Simulation summary

Task: estimate the DFT-r2SCAN result for tetragonal BiLu2O2 (space group I4/mmm, #139) (pressure: 16 GPa).
Answer: D(E) averaged from about 0.2 eV below to about 0.2 eV above EF 0.103 states/eV per atom

Task: estimate the TM result for monoclinic HfCs2F4Cl2 (space group C2/m, #12) (remark: doubtful: it relaxed to a cell whose proportions differ from the given one's by over 8%).
Answer: hole eff. mass (directional harmonic avg.) 2.113 m_e

Q: What does PET-OMat-S (machine-learned potential) give for tetragonal Fe3B2 (space group P4/mbm, #127)?
A: The lowest zone-centre optic mode frequency (negative when imaginary) is 164.0 cm-1.

Q: What does M06-SX give for tetragonal NbCsRb2O4 (space group I-42m, #121)?
A: The calculated direct band gap is 5.029 eV.

Task: estimate the DFT-HSE06 result for tetragonal SnZnTl2Se4 (space group I-42m, #121).
Answer: calculated bandgap 1.1 eV

Q: What does DFT-PBEsol give for orthorhombic zinc silicon nitride (space group Pna21, #33)?
A: The hole eff. mass (directional harmonic avg.) is 1.185 m_e.

Task: estimate the DFT-r2SCAN result for tetragonal Ni2NpSi2 (space group I4/mmm, #139) (ε_biax = +1.5% in the (110) plane) (remark: doubtful: the result may have an error that comes from the set-up or the analysis).
Answer: largest local magnetic moment (spin contribution) 3.479 Bohr magnetons

Q: What does r²SCAN+D3(BJ) give for NbSn2S2Se4 (space group P3m1) (-2.4% biaxial strain in the (0001) plane)?
A: The calculated bandgap is 0.0 eV.

Task: estimate the PET-OMat-S (machine-learned potential) result for tetragonal Ag3Ni4Co (space group P4mm, #99) (remark: without LO-TO splitting).
Answer: highest optical phonon frequency at Γ 253 cm-1

Q: What does DFT-PBEsol give for orthorhombic Cu5Au2Ni (space group Pmmm, #47)?
A: The enthalpy of formation is 0.0 eV per atom.

Task: estimate the DFT (LDA) result for orthorhombic strontium stannate (space group Pnma, #62).
Answer: hole eff. mass (directional harmonic avg.) 1.899 m_e

Q: What does MACE-MPA-0 (machine-learned potential) give for tetragonal Li4SrGe3 (space group P4/mmm, #123)?
A: The cell volume per atom is 21 Å3/atom.

Task: estimate the HSE06+D3(BJ) result for monoclinic sulfur (space group P21/c, #14) (ε_biax = +2% in the (010) plane).
Answer: calculated direct band gap 3.413 eV

Task: estimate the DFT-PBEsol result for tetragonal GaAl4N4As (space group I-4m2, #119) (under uniaxial strain of +1.5% in the [001] direction) (remark: doubtful).
Answer: power reflection coefficient at 589 nm 7.349 %, 589 nm refractive index 1.706 and imaginary part of the refractive index at 589 nm 0.206

Task: estimate the DFT-PBEsol result for trigonal Hg2BeSe2Te (space group P3m1, #156).
Answer: calculated bandgap 0.0 eV

In experiments on unstrained Fe3Si (Cu2MnAl type, Fm-3m), the ordered moment is 2.15 μB (for Fe, Fe II site).
Task: estimate the LDA (VWN) result for cubic triiron silicide (space group Fm-3m, #225) (under uniaxial strain of +2.4% in the [001] direction).
Answer: D(E) averaged from about 0.2 eV below to about 0.2 eV above EF 1.064 states/eV per atom, mean Fermi velocity ⟨vF⟩ 1.786 10⁵ m/s, spin polarization near EF 27.96 % and largest local magnetic moment (spin contribution) 2.408 Bohr magnetons